First-principles data

Q: What does PBEsol give for the band of the skeletal bend at CH bonded to two C and Ru (the lower in wavenumber of 2 such; 2 modes per cell) at the reacting site after the step RuCp2 → Ru(C5H5)* + C5H5* on clean Ta(110) (lateral cell size 1.2 nm²) (remark: such values missed their lab check in r2SCAN+rVV10; the product may have lower forms)?
A: The intensity-weighted band center in the harmonic approximation is 564 cm^-1.

Task: estimate the ωB97X-D3(BJ) result for gaseous LaH(OEt)2⁺ (doublet, rearranged, cation of: diethoxohydridolanthanum).
Answer: Hirshfeld atomic charge of La 0.89 e and Hirshfeld spin on La 0.97

Task: estimate the HSE06 result for a pair made of Ga at the Zr position and an O vacancy (Ga_Zr–V_O) in monoclinic zirconium(IV) oxide (charge 0, spin 1/2, on the O site with 3 Zr at a mean 2.09 Å, about C1 symmetry, nucleus: Zr with 6 O at 2.04 to 2.26 Å, with the most spin) (remark: hardly checked against measurements for such a metal; this charge is never the stable one; the orbital term is left out, and may be large; the isotropic part lacks core polarization).
Answer: anisotropic component (A∥ − A_iso)/2 of the ⁹¹Zr hyperfine tensor -13.2 MHz

Q: What does HSE06 (partly with r2SCAN force constants) + T-matrix give for Nb at the Hf position (Nb_Hf) in baddeleyite-type hafnium(IV) oxide (q = +1) (remark: not checked against measurements; the defect's scattering is probably a little low; a charged defect's resonance can depend on the cell's size; the host's anharmonic force constants fit less well than usual)?
A: The frequency of the lowest phonon-scattering resonance, sharp or broad, determined from scattering phase shifts is 6.4 THz.

Task: estimate the harmonic transition-state theory on RPBE//rev-vdW-DF2 result for the reaction cyclo[CH2CH2CH2CH2CH]* → cyclo[CH2CH2CH2CHCH]* + H* on Si-terminated Mo5Si3(110).
Answer: lg(k_fwd/s⁻¹) at 200 °C 0.4, lg(k_fwd/s⁻¹) at 300 °C 2.5, lg(k_fwd/s⁻¹) at 400 °C 4.0 and log10(k_rev/s⁻¹) at 300 °C, per site at unit coverages -0.2

Q: What does r2SCAN+rVV10 give for the ligand transfer F* + SiBr4 → Br* + SiFBr3, which hands Br to a top Hf atom (originally bonded to 6 F) on amorphous HfF₄ (lateral cell area of 1.39 nm²) (remark: one site of one small amorphous model)?
A: The zero-point energy contribution to the activation energy from the adsorbed state is -0.01 eV, the ZPE(TS) − ZPE(separated reactants) is 0.02 eV, the ZPE correction to the adsorption energy before reaction is 0.02 eV and the zero-point vibrational energy correction to the overall reaction energy, separated reactants to separated products is 0.02 eV.

Q: What does r2SCAN molecular dynamics give for the recoil ejection of Mg from the surface of hydroxylated MgO(111), with 13.1 bridging OH per nm² (Mg recoil perpendicular to and away from the surface, site 2.02 Å below the outermost atom, 6 Mg–O surface bonds, cell area 0.91 nm², 0 K) (remark: not checked against measurements; it probably comes clear as an ion, and the cost of making it neutral is counted; it probably has to squeeze past another atom)?
A: The min. recoil energy required for ejection is 21.5 eV and the ratio of threshold recoil energy to frozen-atom removal energy is 1.77.

Q: What does r2SCAN+rVV10 give for an isolated fluorine atom on freestanding graphene with a one-ring, six-atom nanopore whose 6 rim carbons are replaced by oxygen (remark: r2SCAN+rVV10 missed the one such barrier measured; an electronic state is unsure)?
A: The penetration barrier through the sheet from the landing site is 1.79 eV, the energy at the permeation saddle point (free-atom limit taken as zero) is -0.62 eV, the transition-state energy for crossing the sheet vs. ½ F₂ is 0.22 eV and the transition-state energy for passing through, relative to an adatom on the pristine sheet is 0.89 eV.

Q: What does HSE06 on r2SCAN geometries give for the recoil ejection of H from the surface of p(2×2)-reconstructed Ge(100) slab (initially adsorbate-free, tilted dimers) with HCl added at an areal density of 3.1 nm⁻² (1.28 nm² slab at 0 K, H launched along the outward normal from 0.52 Å below the top atom, 1 bond to substrate Ge) (remark: the same calculation in r2SCAN missed its lab check on differences between elements' cohesive energies)?
A: The single-point removal energy of neutral H with no geometry optimization is 3.14 eV.

Task: estimate the r2SCAN result for an O atom (bonded to 2 Ga and 1 Zn; 2.63 Å from the defect) at an O vacancy holding one H (charge -1; as H on metal; the missing O was bonded to 1 Ga and 3 Zn; nearest metals Zn at 1.5 Å, Ga at 1.7 Å, Zn at 2.0 Å, Zn at 2.3 Å and Ga at 3.5 Å) in amorphous indium gallium zinc oxide with an atomic ratio of In:Ga:Zn = 1:3:6 (remark: not checked against measurements; a learned potential made the glass; metals trap two of the electrons, and in HSE06 such forms are almost never as stable as charge +1; without the cell's charged background, about 0.2 eV higher per unit of positive charge; with the core hole its sign may differ).
Answer: initial-state oxygen 1s core-electron binding energy minus its mean value in the film without defects 0.16 eV and initial-state ΔBE(O 1s) vs. the same atom without the defect -0.14 eV

Task: estimate the ωB97M-V/SMD//B3LYP-D4 result for Si–O bond cleavage in SiF₃-OSi(OH)₃ (a cluster model of SiO₂) by H₃PO₄ in aqueous solution (no added explicit waters, c(etchant) = 1 mol dm⁻³, via an associative pathway) (remark: this method missed its lab check; in ωB97M-V/SMD it lies below a neighboring minimum, so is no barrier from that side).
Answer: relative free energy of the second transition structure (H transfer) at 25 °C, with the sum of the isolated reactants set to zero 44.0 kJ/mol

Q: What does HSE06 on r2SCAN geometries give for a Ga atom (bonded to 4 O; 2.52 Å from the defect) at an O vacancy (charge 0; the missing O was bonded to 2 Ga and 1 Zn; nearest metals Ga at 1.6 Å, Zn at 1.8 Å, Ga at 2.3 Å, Ga at 2.5 Å and Zn at 3.4 Å) in gallium zinc oxide (amorphous, 2 Ga per 1 Zn) (remark: such values missed their lab check; a learned potential made the glass)?
A: The ⁷¹Ga quadrupolar coupling constant C_Q is 14.4 MHz.

Q: What does r2SCAN+rVV10 give for Sc:HfO₂ in the antipolar Pbca phase, 12.5 cation% Sc, with compensating V_O on 3.12% of O sites (film constrained in plane to the (001) net of the polar phase, biaxially strained by 0%, own lowest-energy orientation, alloy modeled by one Hf₂₈Sc₄O₆₂ SQS) (remark: not checked against measurements)?
A: The energy referenced to the polar Pca21 film is -9.3 meV per formula unit.

Q: What does HSE06 give for N_O near the SiO₂/Al₀.₂₅Ga₀.₇₅N polar-face interfaces (1.2 Å into amorphous SiO₂ from interface 2 (N face, (0001̄), of Al₀.₂₅Ga₀.₇₅N), site bonded to 2 Si) (remark: one site in one model; includes a wider rearrangement of the stack; not converged with the cell's size; this method missed its lab check)?
A: The +2/+1 trap level above the Al₀.₂₅Ga₀.₇₅N valence band edge is 0.58 eV, the conduction band minimum of Al₀.₂₅Ga₀.₇₅N minus the (+2/+1) charge transition level is 3.14 eV, the Fermi level above the amorphous SiO₂ VBM at which charge states +2 and +1 have equal formation energy is 1.44 eV, the CTL (+2/+1) depth below the a-SiO₂ CBM is 6.04 eV, the +1/-1 trap level above the Al₀.₂₅Ga₀.₇₅N valence band edge is 2.39 eV and the conduction band minimum of Al₀.₂₅Ga₀.₇₅N minus the (+1/-1) charge transition level is 1.33 eV.

Task: estimate the DD-RSH-CAM result for Re incorporated on the Sn sublattice in ordered inverse spinel SnZn2O4 [P4_122].
Answer: shortest Re–O bond length, q = +3 1.75 angstrom, off-center displacement of Re (charge state +3) 0.10 angstrom, shortest Re–O bond length, q = +2 1.76 angstrom, off-center displacement of Re (charge state +2) 0.06 angstrom, shortest Re–O bond length, q = +1 1.89 angstrom and off-center displacement of Re (charge state +1) 0.01 angstrom

Task: estimate the r2SCAN+rVV10 result for a TaC(110)/Pca2_1-Hf₀.₅Zr₀.₅O₂(001)/TaC(110) heterostructure under short-circuit boundary conditions (t_FE = 8 cation layers, ordered cations, B1-TaC strained to the FE lattice, abrupt monodomain model, P vs. cubic fluorite) (remark: the same calculation in HSE06 missed its lab check).
Answer: electron injection barrier at the electrode from which the polarization points away 1.99 eV, electron barrier Φ_e at the interface with positive bound polarization charge 0.78 eV, hole SBH at the interface on the tail side of the polarization vector 2.58 eV and depth of the valence-band maximum below the electrode Fermi level (P toward the interface) 3.79 eV

Q: What does HISS give for O_i point defect near the interface of a-HfO₂ on a-InGaZn₄O₇ (2.4 Å deep in the a-HfO₂ layer measured from interface 1, with bonds to 3 Hf and 1 O when charged +2, and to 4 Hf when charged -2) (remark: one site in one model; a metastable level in HSE06; the glass itself may hold the carrier; the defect moves or rebonds away from this site; its depth differs with its charge; the same calculation in HSE06 missed its lab check)?
A: The Fermi level above the amorphous InGaZn₄O₇ VBM at which charge states +1 and 0 have equal formation energy is 0.86 eV.

Q: What does HSE06 give for O-site C with added H close to the a-SiO₂/a-InGaZnO₄ interface (6.7 Å from interface 2 on the amorphous InGaZnO₄ side) (remark: one site in one model)?
A: The total spin moment in charge state +4 is 1 μB and the maximum Hirshfeld spin moment on a single atom (C), charge state +4 is 0.35 μB.

Task: estimate the HISS + one-dimensional multiphonon theory with HSE06 coupling result for a pair made of Ca at the Al position and an Al vacancy (Ca_Al–V_Al) in aluminium nitride (AlN) (overall spin moment 2 μB when the defect charge is -2, 1 μB when it is -3, metastable arrangement when it is -2) (remark: the pair isn't bound at some charges; from an extrapolated curve; other routes probably dominate; such values missed their lab check badly, and real capture can be far faster).
Answer: direct non-radiative multiphonon capture cross-section for holes at 300 K, defect initially in charge state -3 5.1e-23 cm²

Task: estimate the LC-ωPBE-D3(BJ)/SMD//B3LYP-D4 result for the aqueous cleavage of the Si-N bond of Si(SiH3)(NH2)2-NHSiH3 (a cluster model of silicon-rich nitride) by HF with H3O⁺ (3 further explicit waters, etchant at 1 mol/L, its parts already together, a second alternative to the lowest path found, associative path) (remark: this method missed its lab check; rough, as a constrained structure stands in for a saddle; ωB97M-V's Si-N barriers are far below those from measured etch rates).
Answer: ΔG‡ at 25 °C (maximum rise in G from the reactants or any prior minimum) 43.4 kJ/mol

Q: What does PBEsol give for the band of the bend of OH bonded to Mg and Si (mixed with the Si-O stretch of OH bonded to Mg and Si; the lower in wavenumber of 2 such; one mode per cell) at the reacting site after the step Mg-O-H* + HfCl4 → Mg-O-HfCl3* + HCl (earlier: MgCp2 binds at O-H and loses Cp as CpH, then H2O replaces the grafted group's Cp with OH, releasing CpH) on α-cristobalite SiO2(101) with 4.9 single silanols per nm² (1.6 nm² cell) (remark: such values missed their lab check in r2SCAN+rVV10; the product may have lower forms)?
A: The vibrational frequency in the harmonic approximation is 937 cm^-1.

Task: estimate the r2SCAN ΔSCF on r2SCAN+rVV10 geometries result for a surface Al atom (bonded to 7 Al, and to C of the adsorbate; 0.4 Å above the adsorbate-free surface's top heavy atom; one of 2 alike) beside intact adsorbed C2H4 on clean Al(111) (coverage 0.91 × 10¹⁴ cm⁻²) (remark: its lab check passed, but had no case like this).
Answer: Al 2p3/2 BE (vs. E_F, one-point calibration to experiment) 72.46 eV, Al 2p3/2 relative binding energy (substrate line set to zero) -0.19 eV, ΔBE_initial(Al 2p3/2) vs. substrate peak -0.28 eV and relaxation contribution to the Al 2p3/2 chemical shift with respect to the substrate peak 0.09 eV

Task: estimate the r2SCAN on PBEsol geometries result for a-Ru₃₆Ta₂₄C₄₀ (liquid-quenched) (remark: some light atoms bonded to each other; a learned potential made the glass).
Answer: approximate ruthenium share of the summed partial densities of states at the Fermi energy 66 %, approximate tantalum share of the summed partial densities of states at the Fermi energy 26 % and approximate carbon share of the summed partial densities of states at the Fermi energy 8 %

Task: estimate the PBEsol ΔSCF on r2SCAN+rVV10 geometries result for a Cl atom (in BCl2; bonded to B, and to Ti of the surface; one of 2 alike) of the adsorbed product of the step BCl3 → BCl2* + Cl* on TiN(100) (clean surface) (coverage 0.86 × 10¹⁴ cm⁻²) (remark: its lab check passed, but had no case like this; the product may have lower forms).
Answer: Cl 2p3/2 BE (vs. E_F, one-point calibration to experiment) 199.70 eV

Q: What does harmonic transition-state theory on r2SCAN+rVV10//rev-vdW-DF2 give for the bond-breaking step MoBr₄* → MoBr₃* + Br* on hydrogen-precovered molybdenum (110), 10.7 H nm⁻² (simulation cell of 1.12 nm² in the surface plane) (remark: the same calculation in rev-vdW-DF2 missed its lab check on clean surfaces' barriers; it may split as it lands; may be too fast, as any rise to the separated fragments isn't counted)?
A: The lg(k_fwd/s⁻¹) at 200 °C is 4.4, the lg(k_fwd/s⁻¹) at 300 °C is 5.8 and the lg(k_fwd/s⁻¹) at 400 °C is 6.7.

Task: estimate the G0W0@ωB97X-D3(BJ)//ωB97X-D3(BJ) result for gaseous Pt(CO)2(PF3) (name: dicarbonyl(trifluorophosphine)platinum) (remark: not checked against measurements).
Answer: IE of occupied level 1, numbered from the top with degenerate levels merged 9.1 eV, IE of occupied level 2, numbered from the top with degenerate levels merged 9.8 eV, IE of occupied level 3, numbered from the top with degenerate levels merged 10.7 eV, IE of occupied level 4, numbered from the top with degenerate levels merged 14.4 eV, IE of occupied level 5, numbered from the top with degenerate levels merged 15.9 eV and IE of occupied level 6, numbered from the top with degenerate levels merged 16.3 eV

Q: What does HSE06 on r2SCAN geometries give for a Zn atom (bonded to 4 O; 3.82 Å from the defect) at an O vacancy (charge +2; the missing O was bonded to 1 In and 2 Zn; nearest metals Zn at 2.2 Å, In at 2.2 Å, Zn at 2.2 Å, Zn at 2.5 Å and Zn at 2.8 Å) in amorphous In-Zn oxide (In:Zn = 1:3) (remark: such values missed their lab check; a learned potential made the glass)?
A: The C_Q (e²qQ/h) of ⁶⁷Zn is 15.7 MHz.

Task: estimate the r2SCAN+rVV10 result for a P atom (in a molecule with no bond to the surface; bonded to 3 O and C) of intact adsorbed BuPO3H2 on hydroxylated α-Al₂O₃(0001) (15.3 bridging OH/nm²) (coverage 0.73 × 10¹⁴ cm⁻²).
Answer: shortest P–O bond length 1.50 angstrom, maximum P–O bond length 1.58 angstrom, P–C bond length 1.79 angstrom and z coordinate relative to the highest non-hydrogen atom of the slab without adsorbate 2.9 angstrom

Q: What does HISS + one-dimensional multiphonon theory with HSE06 coupling give for a pair made of Al at the Si position and C at the Si position (Al_Si–C_Si) in beta-trisilicon tetranitride (total magnetization (μB): 1 for q = -2, 0 for q = -3) (remark: the pair isn't bound at some charges; the repulsion is overstated; such values missed their lab check badly, and real capture can be far faster)?
A: The direct MPE electron capture cross section at 300 K (initial charge -2) is 2.1e-20 cm².

Task: estimate the r2SCAN result for an O atom (bonded to 1 In and 2 Ga; 2.93 Å from the defect) at an O vacancy (charge 0; the missing O was bonded to 1 In and 2 Ga; nearest metals Ga at 1.5 Å, In at 2.1 Å, Ga at 2.1 Å, In at 3.0 Å and In at 3.5 Å) in indium gallium oxide (amorphous, 2 In per 1 Ga) (remark: such values missed their lab check; a learned potential made the glass).
Answer: ¹⁷O QCC (C_Q) 5.95 MHz and electric-field-gradient (EFG) asymmetry η 0.49

Task: estimate the transition-state theory with Eckart tunneling on ωB97M-V//ωB97X-D3(BJ) result for the exchange reaction MoO₂I₂(g) + Al(C₂H₅)₃(g) → MoO₂(C₂H₅)I(g) + Al(C₂H₅)₂I(g) (remark: not checked against measurements; overstated, as the saddle lies below the reactants).
Answer: log10 rate constant (cm3 molecule-1 s-1, 100 °C, high-P limit) -12.3, log10 rate constant (cm3 molecule-1 s-1, 200 °C, high-P limit) -13.2, log10 rate constant (cm3 molecule-1 s-1, 300 °C, high-P limit) -13.8 and log10 rate constant (cm3 molecule-1 s-1, 400 °C, high-P limit) -14.2

Task: estimate the LAK on r2SCAN geometries result for an O atom (bonded to 2 In and 2 Zn; 2.97 Å from the defect) at an O vacancy (charge +2; the missing O was bonded to 4 Zn; nearest metals Zn at 2.2 Å, Zn at 2.2 Å, Zn at 2.3 Å, Zn at 2.6 Å and In at 2.9 Å) in amorphous In-Zn oxide (In:Zn = 1:5) (remark: such values missed their lab check; a learned potential made the glass).
Answer: ¹⁷O QCC (C_Q) 1.98 MHz